DFT results

Calculations on H-decorated P_Si near the (001) Si–Si3N4 interface (1.2 Å into the Si from interface 1) with DFT (r2SCAN) (remark: one site in one model; a metastable level in HSE06; the same calculation in HSE06 missed its lab check) yield a transition level above valence band of Si (+2/+1) of 0.15 eV.

With TASK, we obtain for oxygen vacancy near the SiO2/Si(001) interface (3.1 Å into the amorphous SiO2 from interface 2, at a site bonded to 2 Si) (remark: one site in one model; one charge is only metastable; its rebonding leaves an atom further out short of a bond; the defect moves or rebonds away from this site; the same calculation in HSE06 missed its lab check) a transition level above valence band of Si (0/-1) of 2.69 eV, a transition level above valence band of Si (0/-2) of 2.52 eV and a transition level above valence band of Si (-1/-2) of 2.36 eV.

With hybrid DFT (HSE06), we obtain for a near-interface Si vacancy bearing 3 H atoms in the Si2N2O/Si(001) stack (3.5 Å into the Si from interface 1) (remark: one site in one model; an unsure charge correction; a broken-symmetry spin state; this method missed its lab check) a transition level above valence band of Si (+2/+1) of 0.19 eV.

Calculations on a near-interface Si vacancy bearing 3 H atoms in the HfSiO4/Si(001) stack (3.1 Å into the Si from interface 1, the upper (001) face of Si against HfSiO4) with DFT (r2SCAN) (remark: one site in one model; the same calculation in HSE06 missed its lab check) yield a transition level above valence band of Si (+1/0) of 0.07 eV and a transition level above valence band of Si (0/-1) of 0.73 eV.

With HISS, we obtain for an O vacancy with added H near the interface of Si4O5N2 on Si(001) (1.5 Å into the amorphous Si4O5N2 from interface 1) (remark: one site in one model; a metastable level in HSE06; the passivant doesn't stay bonded at the defect; its rebonding leaves an atom further out short of a bond; the same calculation in HSE06 missed its lab check) a transition level above valence band of Si (0/-1) of 0.23 eV.

With TASK, we obtain for substitutional B_Si near the interface of HfO2 with an Si(001) substrate (0.0 Å into the amorphous HfO2 from interface 1, the upper (001) face of Si against HfO2) (remark: one site in one model; a metastable level in HSE06; includes a wider rearrangement of the stack; the same calculation in HSE06 missed its lab check) a transition level above valence band of Si (+1/0) of 0.51 eV.